Calculated properties

Formula & Case & Theory & Remark & Electromechanical coupling factor kt² [%] \\
\hline
wurtzite AlN with Sc on 50% of the cation sites, with the dopants confined to every second basal plane & stress-free, Al24Sc24N48 cell & r2SCAN+rVV10 & this method missed its lab check; functionals disagree widely & 14.8 \\
wurtzite GaN with Sc on 33.3% of the cation sites & stress-free, one quasi-random Ga32Sc16N48 cell & HSE06 & not checked against measurements & 9.3 \\
wurtzite GaN with Si on 6.25% of the cation sites and compensating vacancies on 2.08% of the cation sites & stress-free, one quasi-random Ga44Si3N48 cell & HSE06 & not checked against measurements & 1.7 \\
columnar-ordered La-substituted wurtzite AlN (La on 16.7% of cation sites, filled columns parallel to the c axis) & unstrained Al$_{40}$La$_8$N$_{48}$ supercell & HSE06 & the same calculation in r2SCAN+rVV10 missed its lab check & 2.2 \\